{"formula": "VS2", "sg": "Fmm2", "xc": "PBEsol+SOC", "computed band gap [eV]": 0.00}
{"formula": "B2 IrTi", "case": "under 8 GPa", "xc": "r²SCAN+rVV10", "remark": "doubtful", "mean Fermi velocity [10⁵ m/s]": 3.006}
{"formula": "AlGaPAs", "sg": "Pmm2", "case": "under 3 GPa", "xc": "TASK", "computed smallest direct gap [eV]": 2.375}
{"formula": "CrSrLi2O4", "sg": "I-42m", "xc": "r²SCAN", "remark": "doubtful", "hole mass (harmonic mean over directions) [m_e]": 5.331}